Task: estimate the DFT (r2SCAN) result for MgZnO2, Pmc2₁ phase, with 6.25% of Mg replaced by Ce (1.3 × 10^21 cm^-3) (ordered alloy supercell, periodic charge-neutral doping, pristine r2SCAN lattice constants, SOC not included) (remark: not checked against measurements; dopant states pin the Fermi level, so the carrier count is an estimate).
Answer: CBM weight on Ce 3.4 % and Ec(minority spin) − Ec(majority spin) 0.016 eV

Task: estimate the TASK on r²SCAN geometries result for Ce-substituted In2O3 (Ia-3, 3.12% of In atoms replaced, dopant density 9.5×10²⁰ cm⁻³) (neutral dopant in a periodic supercell, site coordinated by 6 O, undoped r2SCAN lattice parameters, site symmetry 2, without SOC) (remark: not checked against measurements; another form is close in energy, and other methods may prefer it; dopant states pin the Fermi level, so the carrier count is an estimate).
Answer: CBM weight on Ce 0.4 % and Ec(minority spin) − Ec(majority spin) 0.003 eV

Q: What does LAK on r²SCAN geometries give for MgZnO2 (Pmc21) with Ce on 3.12% of the Mg sites (6.6×10²⁰ cm⁻³) (ordered alloy, periodic array of neutral dopants, at the undoped r2SCAN lattice, no spin-orbit coupling) (remark: not checked against measurements)?
A: The CBM weight on Ce is 2.5 % and the Ec(minority spin) − Ec(majority spin) is 0.012 eV.